First-principles data

LDA on r2SCAN+rVV10 geometries run on a shorted capacitor of polar (Pca21) Hf0.5Zr0.5O2 (001) between Mo(110) electrodes, 8 cation planes thick, ordered alloy, bcc Mo strained to fit the film, abrupt single-domain model, polarization counted from cubic fluorite, with Ti in place of all the outermost cations at its top interface, polarized toward the top interface (remark: the same calculation in HSE06 missed its lab check) finished: electron barrier (interface that the polarization points away from) = 1.45 eV, electron barrier (interface that the polarization points toward) = 1.67 eV, hole barrier (interface that the polarization points away from) = 2.55 eV, hole barrier (interface that the polarization points toward) = 2.33 eV
r2SCAN+rVV10 run on t-PbTiO3(001) (space group P4mm) between Ru-terminated RuAl(001) electrodes in short circuit, 17 cation planes thick, ending in TiO2, CsCl-type RuAl strained to fit the film, abrupt single-domain model (remark: the same calculation in HSE06 missed its lab check; the electrode is strained by up to 8.0%; carriers spilled into the film in r2SCAN+rVV10, so barriers and fields reflect a pinned band edge, not the interface) finished: electron barrier (interface that the polarization points away from) = 0.66 eV, electron barrier (interface that the polarization points toward) = -0.30 eV, hole barrier (interface that the polarization points away from) = 1.35 eV, hole barrier (interface that the polarization points toward) = 2.30 eV
RPBE on r2SCAN+rVV10 geometries run on wurtzite-phase Al0.67Sc0.33N(0001) layer between two platinum (111) contacts held at the same potential, 8 cation planes thick, ordered alloy with zigzag chains of the rarer cation, at -2% biaxial strain, fcc Pt strained to fit the film, abrupt single-domain model (remark: the same calculation in HSE06 missed its lab check) finished: electron barrier (interface that the polarization points away from) = 1.87 eV, electron barrier (interface that the polarization points toward) = 2.25 eV, hole barrier (interface that the polarization points away from) = 1.37 eV, hole barrier (interface that the polarization points toward) = 1.00 eV
TASK on r2SCAN+rVV10 geometries run on MFM capacitor at 0 V (ferroelectric: tetragonal P4mm BaTiO3 (001), both electrodes: Pd (001)), 16 cation planes thick, ending in TiO2 below and BaO above, fcc Pd strained to fit the film, abrupt single-domain model, polarized toward the top interface, reached by spontaneous reversal from the opposite polarity (remark: the same calculation in HSE06 missed its lab check) finished: electron barrier (interface that the polarization points away from) = 0.75 eV, electron barrier (interface that the polarization points toward) = 0.83 eV, hole barrier (interface that the polarization points away from) = 1.88 eV, hole barrier (interface that the polarization points toward) = 1.80 eV
HSE06 band edges on the r2SCAN+rVV10 line-up run on shorted capacitor of polar (Pca21) Hf0.5Zr0.5O2 (001) on W(110) and under Mo(110), 8 cation planes thick, ordered alloy, bcc W and bcc Mo strained to fit the film, abrupt single-domain model, polarization counted from cubic fluorite, polarized away from the top interface (remark: this method missed its lab check; sensitive to the k-mesh) finished: electron barrier (interface that the polarization points away from) = 2.10 eV, electron barrier (interface that the polarization points toward) = 2.31 eV, hole barrier (interface that the polarization points away from) = 3.67 eV, hole barrier (interface that the polarization points toward) = 3.46 eV
PBEsol with a finer k-mesh on r2SCAN+rVV10 geometries run on a shorted capacitor of tetragonal (P4mm) PbTiO3 (001) between Pt(001) electrodes, 17 cation planes thick, ending in PbO, fcc Pt strained to fit the film, abrupt single-domain model, with Sr in place of all the outermost cations at its top interface, polarized toward the top interface (remark: the same calculation in HSE06 missed its lab check; carriers spilled into the film in r2SCAN+rVV10, so barriers and fields reflect a pinned band edge, not the interface) finished: electron barrier (interface that the polarization points away from) = 0.98 eV, electron barrier (interface that the polarization points toward) = -0.21 eV, hole barrier (interface that the polarization points away from) = 0.65 eV, hole barrier (interface that the polarization points toward) = 1.85 eV
HSE06 band edges on the r2SCAN+rVV10 line-up run on a shorted capacitor of polar (Pca21) Hf0.5Zr0.5O2 (111) between Ru(0001) electrodes, 6 cation planes thick, ordered alloy, hcp Ru strained to fit the film, abrupt single-domain model, polarization counted from cubic fluorite, with 1/2 O added for each outermost cation at its top interface, polarized toward the top interface (remark: this method missed its lab check) finished: electron barrier (interface that the polarization points away from) = 2.32 eV, electron barrier (interface that the polarization points toward) = 2.87 eV, hole barrier (interface that the polarization points away from) = 3.44 eV, hole barrier (interface that the polarization points toward) = 2.90 eV
r2SCAN+rVV10 run on wurtzite-phase Al0.67Sc0.33N(0001) capacitor with RuO2-terminated SrRuO3(001) top and bottom electrodes shorted together, 8 cation planes thick, ordered alloy with zigzag chains of the rarer cation, cubic perovskite SrRuO3 strained to fit the film, single domain (remark: the same calculation in HSE06 missed its lab check; the electrode is strained by up to 6.2%; an electrode reconstructed; an interface reacted; a band edge is near the Fermi level in r2SCAN+rVV10, so carriers may spill into the film) finished: electron barrier (interface that the polarization points away from) = 2.77 eV, electron barrier (interface that the polarization points toward) = 1.43 eV, hole barrier (interface that the polarization points away from) = 0.06 eV, hole barrier (interface that the polarization points toward) = 1.40 eV
HSE06 band edges on the r2SCAN+rVV10 line-up run on MFM capacitor at V = 0 (film: Pca21 HfO2 (001), both electrodes: V (110)), 8 cation planes thick, bcc V strained to fit the film, abrupt single-domain model, polarization counted from cubic fluorite (remark: this method missed its lab check) finished: electron barrier (interface that the polarization points away from) = 1.79 eV, electron barrier (interface that the polarization points toward) = 1.41 eV, hole barrier (interface that the polarization points away from) = 4.33 eV, hole barrier (interface that the polarization points toward) = 4.71 eV
RPBE on r2SCAN+rVV10 geometries run on tetragonal KNbO3(001) film (space group P4mm) between two short-circuited RuO2-terminated SrRuO3(001) electrodes, 17 cation planes thick, ending in KO, cubic perovskite SrRuO3 strained to fit the film, abrupt single-domain model (remark: the same calculation in HSE06 missed its lab check; sensitive to spin; a band edge may be pinned at the Fermi level) finished: electron barrier (interface that the polarization points away from) = 0.96 eV, electron barrier (interface that the polarization points toward) = 0.13 eV, hole barrier (interface that the polarization points away from) = 0.67 eV, hole barrier (interface that the polarization points toward) = 1.51 eV
PBEsol with a finer k-mesh on r2SCAN+rVV10 geometries run on a shorted capacitor of tetragonal (P4mm) BaTiO3 (001) between RuO2-ended SrRuO3(001) electrodes, 25 cation planes thick, ending in BaO, cubic perovskite SrRuO3 strained to fit the film, abrupt single-domain model (remark: the same calculation in HSE06 missed its lab check; sensitive to spin; a band edge is near the Fermi level in r2SCAN+rVV10, so carriers may spill into the film) finished: electron barrier (interface that the polarization points away from) = 0.84 eV, electron barrier (interface that the polarization points toward) = 0.03 eV, hole barrier (interface that the polarization points away from) = 0.97 eV, hole barrier (interface that the polarization points toward) = 1.78 eV
PBEsol with a finer k-mesh on r2SCAN+rVV10 geometries run on tetragonal BaTiO3(001) film (space group P4mm) between two short-circuited NiO2-terminated LaNiO3(001) electrodes, 17 cation planes thick, ending in BaO, cubic perovskite LaNiO3 strained to fit the film, abrupt single-domain model (remark: the same calculation in HSE06 missed its lab check; sensitive to spin; a band edge is near the Fermi level in r2SCAN+rVV10, so carriers may spill into the film) finished: electron barrier (interface that the polarization points away from) = 1.68 eV, electron barrier (interface that the polarization points toward) = 1.11 eV, hole barrier (interface that the polarization points away from) = 0.13 eV, hole barrier (interface that the polarization points toward) = 0.69 eV
r2SCAN+rVV10 run on a shorted capacitor of polar (Pca21) HfO2 (001) between N-ended TaN(111) electrodes, 8 cation planes thick, rock-salt TaN strained to fit the film, abrupt single-domain model, polarization counted from cubic fluorite (remark: the same calculation in HSE06 missed its lab check; an electrode reconstructed) finished: electron barrier (interface that the polarization points away from) = 1.71 eV, electron barrier (interface that the polarization points toward) = 3.23 eV, hole barrier (interface that the polarization points away from) = 3.36 eV, hole barrier (interface that the polarization points toward) = 1.85 eV
PBEsol on r2SCAN+rVV10 geometries run on short-circuited TiN(111)/AlN(0001)/TiN(111) capacitor with a wurtzite film and Ti-terminated electrodes, 8 cation planes thick, rock-salt TiN strained to fit the film, abrupt single-domain model (remark: the same calculation in HSE06 missed its lab check; sensitive to spin) finished: electron barrier (interface that the polarization points away from) = 1.82 eV, electron barrier (interface that the polarization points toward) = 2.09 eV, hole barrier (interface that the polarization points away from) = 2.42 eV, hole barrier (interface that the polarization points toward) = 2.14 eV
PBEsol with a finer k-mesh on r2SCAN+rVV10 geometries run on tetragonal PbTiO3(001) film (space group P4mm) between two short-circuited SrO-terminated SrRuO3(001) electrodes, 17 cation planes thick, ending in TiO2, cubic perovskite SrRuO3 strained to fit the film, abrupt single-domain model, with Al in place of all the outermost cations at its top interface, polarized toward the top interface (remark: the same calculation in HSE06 missed its lab check; carriers spilled into the film in r2SCAN+rVV10, so barriers and fields reflect a pinned band edge, not the interface) finished: electron barrier (interface that the polarization points away from) = 1.67 eV, electron barrier (interface that the polarization points toward) = 0.76 eV, hole barrier (interface that the polarization points away from) = 0.00 eV, hole barrier (interface that the polarization points toward) = 0.91 eV
self-consistent HSE06 on r2SCAN+rVV10 geometries run on short-circuited Zr(0001)/wurtzite Al0.67Sc0.33N(0001)/Zr(0001) capacitor, 8 cation planes thick, ordered alloy with zigzag chains of the rarer cation, hcp Zr strained to fit the film, single domain (remark: the same calculation in HSE06 missed its lab check; an interface reacted; a hybrid is unreliable in the metal) finished: electron barrier (interface that the polarization points away from) = 0.53 eV, electron barrier (interface that the polarization points toward) = 0.59 eV, hole barrier (interface that the polarization points away from) = 3.62 eV, hole barrier (interface that the polarization points toward) = 3.56 eV